{"compound": "F interstitial in amorphous In2O3", "system": "fluoride site at q = -1, F–In bond lengths 2.22 and 2.24 Å, Fermi level at the CBM, referenced to ½F2", "method": "DFT-HSE06", "remark": "a learned potential made the glass; not checked against measurements; one site in one model", "formation energy (charge -1) [eV]": -2.53}
{"compound": "β-Si3N4", "system": "K substituting for Si (K_Si)", "method": "DFT-r2SCAN", "unpaired electrons (charge -2)": 1, "unpaired electrons (charge -3)": 0.0}
{"compound": "low-density a-InGaZnO4 (ρ = 5.53 g/cm³)", "system": "Ga atom (bonded to 4 O; 3.60 Å from the defect) at interstitial H (charge +1; as a hydroxyl; nearest metals Zn at 2.5 Å, Zn at 2.5 Å, In at 2.8 Å, Zn at 3.4 Å and In at 3.5 Å)", "method": "HSE06 on r²SCAN geometries", "remark": "such values missed their lab check; a learned potential made the glass", "quadrupole coupling C_Q of ⁷¹Ga [MHz]": -23.5}
{"compound": "HfO2(-111) (monoclinic, chlorinated surface, 9.2 Cl/nm²)", "system": "reaction Hf(SCH3)* + 3 Cl* → Hf vacancy + HfCl3(SCH3)(g) at a top Hf atom (originally bonded to 4 O and 3 Cl), simulation cell with a 1.31 nm² cross-section parallel to the surface", "method": "HSE06-D3(BJ)//r²SCAN+rVV10", "remark": "not checked against measurements; includes the strain of a crowded layer; may include a rearrangement of the surface", "desorption energy of the etch product [eV]": 2.46}
{"compound": "reaction 1/4 [CuCl]4(g) + 1/2 H2(g) → Cu(s) + HCl(g)", "method": "rev-vdW-DF2", "remark": "this method missed its lab check, putting depositions too far uphill", "electronic reaction energy [eV]": -0.13, "reaction free energy with each gas at 1 bar (200 °C) [eV]": -0.24, "reaction free energy with each gas at 1 bar (300 °C) [eV]": -0.27, "reaction free energy with each gas at 1 bar (400 °C) [eV]": -0.29}
{"compound": "reaction NH* → H* + N* on Sc/Si-terminated ScSi(010) (axes c < a < b)", "method": "harmonic transition-state theory on RPBE//rev-vdW-DF2", "remark": "the program warned about an electronic state", "log10 of the forward rate constant in s⁻¹ (200 °C)": 0.5, "log10 of the forward rate constant in s⁻¹ (300 °C)": 2.7, "log10 of the forward rate constant in s⁻¹ (400 °C)": 4.3}
{"compound": "reaction Co(tmeda)Cl2* → CoCl2* + tmeda* on Co/Si-terminated CoSi(100)", "system": "tmeda: tetramethylethylenediamine", "method": "harmonic transition-state theory on rev-vdW-DF2", "remark": "this method missed its lab check on barriers; no saddle, and the path may rise further", "log10 of the forward rate constant in s⁻¹ (200 °C)": 12.3, "log10 of the forward rate constant in s⁻¹ (300 °C)": 12.5, "log10 of the forward rate constant in s⁻¹ (400 °C)": 12.6, "log10 of the backward rate constant in s⁻¹ (300 °C, per site at unit coverages)": 10.5, "log10 of the reaction probability per collision from the gas (300 °C)": 0.0}
{"compound": "H-passivated Si(110) with a single H bonded to every outermost Si atom", "system": "reaction Si-H* + SiHCl3 → Si-SiCl3* + H2, 1.25 nm² periodic slab, gas held at 10 Pa", "method": "transition-state theory on r²SCAN+rVV10", "remark": "this method missed its lab check on sticking probabilities; with estimated vibrations", "log10 of the net rate per site in s⁻¹, ignoring competing reactions (150 °C)": -27.3, "log10 of the net rate per site in s⁻¹, ignoring competing reactions (250 °C)": -22.1, "log10 of the net rate per site in s⁻¹, ignoring competing reactions (350 °C)": -18.5, "log10 of the net rate per site in s⁻¹, ignoring competing reactions (450 °C)": -15.9}
{"compound": "added Sr atom in a-Al2O3", "system": "net charge 0, mean of per-cell minimum-energy sites", "method": "PBEsol on r²SCAN geometries", "remark": "not checked against measurements; a learned potential made the glass; charge or spin leaves the guest in some cells; the glass settled further in some cells; this method may prefer other sites", "solution energy (against bulk Sr) [eV]": 0.06, "solution energy (against a free Sr atom) [eV]": -1.75}
{"compound": "a-InGaO (In:Ga = 1:5)", "system": "O atom (bonded to 3 Ga; 3.61 Å from the defect) at an O vacancy holding one H (charge -1; as H on metal; the missing O was bonded to 3 Ga; nearest metals Ga at 1.9 Å, Ga at 2.0 Å, Ga at 2.6 Å, Ga at 3.2 Å and Ga at 3.4 Å)", "method": "DFT-r2SCAN", "remark": "not checked against measurements; a learned potential made the glass; metals trap two of the electrons, and in HSE06 such forms are almost never as stable as charge +1; without the cell's charged background, about 0.2 eV higher per unit of positive charge; with the core hole its sign may differ", "initial-state O 1s binding-energy shift (relative to its element's mean in the defect-free film) [eV]": -0.34, "initial-state O 1s binding-energy shift (relative to the same atom without the defect) [eV]": -0.07}
{"compound": "surface reaction AlF3_ads → AlF2_ads + F_ads on single-crystal Mo(321)", "method": "RPBE//rev-vdW-DF2", "activation barrier from the adsorbed reactant [eV]": 0.26, "energy of the transition state relative to the gas-phase reactant [eV]": -1.70}
{"compound": "dehydrated a-SiO2 surface carrying free OH groups (1.4 per nm²) alongside strained, exposed Si atoms", "system": "C atom (bonded to 2 H, O and C) of intact adsorbed SiMe3(OEt), surface concentration Γ = 0.69 nm⁻²", "method": "r²SCAN+rVV10", "remark": "one small patch, and a learned potential made the glass; the surface is metastable, as it has a lower form", "bond length C-H [Å]": 1.09, "bond length C-O [Å]": 1.49, "bond length C-C [Å]": 1.50, "height above the adsorbate-free surface's top heavy atom [Å]": 0.5}
{"compound": "amorphous Al2O3 with 7.2 OH groups/nm²", "system": "N atom (bonded to 2 N) of intact adsorbed benzotriazole, surface concentration Γ = 0.90 nm⁻²", "method": "HSE06 ΔSCF on r²SCAN+rVV10 geometries", "remark": "its lab check passed, but had no case like this; one small patch, and a learned potential made the glass; the surface is metastable, as it has a lower form", "core-level N 1s binding energy (from the vacuum level of the adsorbate-free surface, calibrated to one measured line) [eV]": 406.31}
{"compound": "3-atom Ru cluster on TiN(111), with a full layer of O in the places of the next N, and H on one O in three", "system": "most stable horizontal arrangement", "method": "r²SCAN+rVV10", "remark": "its magnetic state differs between methods; an idealized termination", "shortest Ru-Ru distance within the cluster [Å]": 2.42, "shortest distance to a surface O atom [Å]": 2.36, "net Bader charge on the cluster [e]": 0.80, "net Hirshfeld spin moment on the cluster [μB]": 8.5, "adhesion energy against the free cluster frozen in this shape (positive if bound) [eV]": 2.08}
{"compound": "orthorhombic antipolar ZrO2 (space group No. 61, Pbca) containing scandium on 6.25% of its cation sites and charge-balancing oxygen vacancies on 1.56% of its O sites", "system": "epitaxial constraint: polar phase (111), biaxial strain 0%, orientation of lowest energy for this phase, 1 SQS, Zr30Sc2O63", "method": "HSE06 on r²SCAN+rVV10 geometries", "remark": "not checked against measurements", "highest filled level relative to the polar Pca21 film's (aligned at the anions) [eV]": -0.11, "lowest empty level relative to the polar Pca21 film's (aligned at the anions) [eV]": -0.04}
{"compound": "Mo3NiB3", "space_group": "Cmcm", "system": "r2SCAN-optimized geometry with lattice parameters a < b < c", "method": "DFT-PBEsol", "ballistic conductance per area (across the (001) plane) [×10¹⁵ S/m²]": 0.494, "ballistic conductance per area (across the (100) plane) [×10¹⁵ S/m²]": 0.489, "ballistic conductance per area (across the (010) plane) [×10¹⁵ S/m²]": 0.530, "ballistic conductance per area (across the (110) plane) [×10¹⁵ S/m²]": 0.503, "ballistic conductance per area (across the (101) plane) [×10¹⁵ S/m²]": 0.490, "ballistic conductance per area (across the (011) plane) [×10¹⁵ S/m²]": 0.539}
{"compound": "polar orthorhombic (Pca21) HfO2 with Sc on 12.5% of the cation sites and F on 6.25% of the anion sites", "system": "stress-free, one quasi-random Hf28Sc4O60F4 cell, single domain, axis 1 the long one and 3 along the polarization as counted from fluorite", "method": "DFT-PBEsol", "remark": "not checked against measurements", "elastic constant C44 [GPa]": 85, "elastic constant C55 [GPa]": 86, "elastic constant C66 [GPa]": 121}
{"compound": "amorphous In-Ga-Zn oxide (In:Ga:Zn = 5:1:6)", "system": "Zn atom (neighbours O at 1.93, 1.94, 1.96 and 2.03 Å; nearest metal Zn at 2.91 Å; 4.52 Å from the defect) at interstitial H (charge 0; as H on metal; nearest metals Zn at 1.7 Å, In at 2.3 Å, In at 2.5 Å, In at 3.1 Å and Zn at 3.2 Å)", "method": "DFT-r2SCAN", "remark": "a learned potential made the glass; the structure isn't a minimum in HSE06; this form is never the stable one in HSE06", "net s spin on the atom (in its PAW sphere) [electrons]": -0.001, "net p spin on the atom (in its PAW sphere) [electrons]": 0.001, "net d spin on the atom (in its PAW sphere) [electrons]": 0.007}
{"compound": "CH3C-covered Si/Ti-terminated C54-TiSi2(131) (a < b < c setting)", "system": "1.11 nm² of surface per periodic cell", "method": "rev-vdW-DF2", "remark": "not checked against measurements", "mean formation energy per adsorbate (8.1 per nm², against CH4(g) and H2(g)) [eV]": 1.64, "mean formation energy per adsorbate (9.0 per nm², against CH4(g) and H2(g)) [eV]": 1.84, "mean formation energy per adsorbate (10.0 per nm², against CH4(g) and H2(g)) [eV]": 2.02}
{"compound": "the gas-phase reaction Pd(guan)2 → Pd(guan) + guan", "system": "guan: N,N'-diisopropyl-2-dimethylamidoguanidinato", "method": "a collision-limit estimate on ωB97M-V//PBE0-D3(BJ)", "remark": "not checked against measurements", "log10 of an upper bound on the high-pressure rate constant in s⁻¹ (200 °C)": -13.7, "log10 of an upper bound on the high-pressure rate constant in s⁻¹ (300 °C)": -7.4, "log10 of an upper bound on the high-pressure rate constant in s⁻¹ (400 °C)": -3.0}
{"compound": "clean Pt(111)", "system": "tetrakis(dimethylamido)hafnium adsorbed on a full inhibitor layer of acetylacetone (enol) (bound by Hacac → C5H7O2* + ½ H2; 2.4 per nm²), cell footprint 1.67 nm²", "method": "optB88-vdW//r²SCAN+rVV10", "remark": "not checked against measurements", "molecular adsorption energy (negative if bound) [eV]": -1.03}
{"compound": "B/P co-doped amorphous silica (3 B and 2 P per 14 Si, Si28B6P4O75 supercell)", "system": "reaction P=O + NH3 → P(NH2)-OH of one molecule with one P=O bond, at one 1.45 Å bond picked for a low transition state, with the attacked P bonded to O at 1.45, O at 1.56, O at 1.57 and O at 1.58 Å, and the double bond's O to P at 1.45 Å, the 2nd of 2 such, with the molecule beside it, before it reacts", "method": "r²SCAN+rVV10", "remark": "the glass is a bond-switching model", "distance from the attacked P to the double bond's O [Å]": 1.45, "distance from the attacked P to the molecule's N [Å]": 3.24, "distance from the molecule's N to the transferred H [Å]": 1.02, "distance from the double bond's O to the transferred H [Å]": 2.51}
{"compound": "gas-phase bond fission of ReH4 yielding ReH3 + H", "method": "CCSD(T)//ωB97X-D3(BJ)", "remark": "not checked against measurements; a ground state's spin is unsure", "bond dissociation energy at 0 K [eV]": 2.73}
{"compound": "gas-phase reaction SiOF2⁻ → SiOF + F⁻", "method": "ωB97M-V//ωB97X-D3(BJ)", "remark": "not checked against measurements", "dissociation energy at 0 K [eV]": 4.31}